DFT results

r2SCAN+rVV10 run on Cs4OsH6 [Im-3m] finished: magnetisation = 0.018 T, spin polarisation at Fermi level = -71 %
r2SCAN run on Sc3Ni2Zn3 [P-62m] finished: mean Bader basin volume (Sc) = 11.2 Å³, mean Bader basin volume (Ni) = 19.1 Å³, mean Bader basin volume (Zn) = 20.0 Å³
r2SCAN+rVV10 run on TiVSe4 [P2/m] finished: elastic constant (C44) = 14.9 GPa, elastic constant (C55) = 15.4 GPa, elastic constant (C66) = 38.1 GPa, elastic constant (C15) = -4.8 GPa, elastic constant (C25) = 4.7 GPa, elastic constant (C35) = 0.1 GPa
r2SCAN+U shifted to the HSE06 gap run on Sr3Ti2MoO9 [C2/m] finished: refractive index at long wavelengths = 2.44, electronic permittivity = 5.94, refractive index at 589 nm = 3.48, birefringence at long wavelengths = 0.047, birefringence at 589 nm = 0.456, onset of direct absorption at 1 per μm = 2.07 eV
r2SCAN run on WCrIr6 [P-6m2] finished: nearest neighbours (Cr–Ir) = 2.69 Å, nearest neighbours (Ir–Ir) = 2.69 Å, nearest neighbours (W–Ir) = 2.70 Å
r2SCAN+rVV10 run on C4H12Si [Pnma] finished: gap slope with pressure = 315 meV/GPa, computed gap slope with log volume = -2.02 eV, computed least direct gap slope with log volume = -2.02 eV, hydrostatic bulk modulus = 6.4 GPa
r2SCAN run on SrCu2Sn2 [C2/m] finished: interband ε2 (3 eV) = 15, interband ε2 (5 eV) = 6.4
r2SCAN run on magnesium sulphate [I-4] finished: mean Bader basin volume (Mg) = 5.3 Å³, mean Bader basin volume (S) = 3.4 Å³, mean Bader basin volume (O) = 19.3 Å³
r2SCAN run on Sr2AgSn [P4/mmm] finished: states at Fermi level with spin-orbit coupling = 0.40 per eV per atom
r2SCAN run on Sr4Pd3P [Pmm2] finished: bulk modulus = 40 GPa
r2SCAN run on rock-salt LaO [Fm-3m] finished: electrons per atom (filled shells, La 5d) = 1.6, band centre from the Fermi level (filled shells, La 5d) = -3.23 eV, electrons per atom (filled shells, La 4f) = 0.2, band centre from the Fermi level (filled shells, La 4f) = -2.85 eV, electrons per atom (filled shells, O 2p) = 4.7, band centre from the Fermi level (filled shells, O 2p) = -5.35 eV
r2SCAN run on Sc2Rh3In [P4/mmm] finished: volume = 16.5 Å³ per atom
r2SCAN+U run on Li2NiMn(PO4)2 [P21/m] finished: nearest neighbours (P–O) = 1.52 Å, nearest neighbours (Ni–O) = 2.03 Å, nearest neighbours (Li–O) = 2.08 Å, nearest neighbours (Mn–O) = 2.12 Å
r2SCAN run on Zr2Ge [I4/mmm] finished: volume = 20.0 Å³ per atom
r2SCAN+rVV10 run on Rb2KNaI4 [P2/m] finished: distance to the next valence band = 0.00 eV
r2SCAN+rVV10 run on La4SbAsSe2 [P2/m] finished: volume = 30.1 Å³ per atom
r2SCAN run on Mo3Pt2N [P4132] finished: elastic constant (C11) = 498 GPa, elastic constant (C12) = 229 GPa, elastic constant (C44) = 145 GPa
r2SCAN run on Nd3Ni2Sn7 [Cmmm] finished: resistivity times mean free path along worst axis = 39.6 ×10⁻¹⁶ Ω m²
r2SCAN+rVV10 run on Ag2As2Se5 [C2/m] finished: unscreened plasma energy of free electrons = 1.95 eV, least unscreened plasma energy over polarisations = 0.78 eV, lowest plasmon = 17.42 eV, sunlight absorbed by an opaque piece = 64 %, daylight through a 10 nm film = 56 %, width of hyperbolic range = 0.00 eV
r2SCAN run on M-LiTa3O8 finished: nearest neighbours (Ta–O) = 1.86 Å, nearest neighbours (Li–O) = 2.09 Å
r2SCAN+rVV10 run on NaYbCl4 [P2/c] finished: nearest neighbours (Yb–Cl) = 2.52 Å, nearest neighbours (Na–Cl) = 2.72 Å
r2SCAN run on Bi14MoO24 [I4/m] finished: electrons per atom (filled shells, O 2p) = 5.0, band centre from the valence band top (filled shells, O 2p) = -2.31 eV
r2SCAN run on SrNiCuGe [R3m] finished: interband ε2 (3 eV) = 7.5, interband ε2 (5 eV) = 4.7
r2SCAN run on SmFeSi [P4/nmm] finished: resistivity times mean free path along worst axis = 35.6 ×10⁻¹⁶ Ω m²
r2SCAN+U run on La3AgMn4O12 [P2] finished: states at the Fermi level per eV per atom of its element (Ag 4d) = 0.022, states at the Fermi level per eV per atom of its element (La 5d) = 0.006, states at the Fermi level per eV per atom of its element (La 4f) = 0.002, states at the Fermi level per eV per atom of its element (Mn 3d) = 0.32, states at the Fermi level per eV per atom of its element (O 2p) = 0.071
r2SCAN run on Nb9O21(PO4) [C2] finished: field gradient Vzz (P) = 1.78 ×10²¹ V/m², field gradient's asymmetry (P) = 0.00
r2SCAN run on Y5PtGa2 [I4/mcm] finished: volume = 25.1 Å³ per atom
r2SCAN run on KNa2ZrF8 [P2/m] finished: mean Bader charge (K) = 0.91 e, mean Bader charge (Na) = 0.92 e, mean Bader charge (Zr) = 2.88 e, mean Bader charge (F) = -0.70 e
r2SCAN run on Sr2GeS8O28 [P21/c] finished: energy above hull = 0.0 meV/atom, cohesive energy = 4.49 eV/atom, density = 2.82 g/cm³
r2SCAN shifted to the HSE06 gap run on Na3BiSc2Se6 [C2/m] finished: onset of direct absorption at 1 per μm = 3.17 eV, computed onset above band gap = 0.37 eV, onset of direct absorption at 10 per μm = 3.25 eV, direct absorption at 589 nm = 0.00 per μm, efficiency of an ideal solar cell 0.5 μm thick by direct absorption = 2.6 %
r2SCAN run on Fe2Rh3 [I4/mmm] finished: site moments (Fe) = 3.42 μB
r2SCAN+U+rVV10 run on Fe(NH3)2C2O4 [C2/c] finished: formation energy = -0.86 eV per atom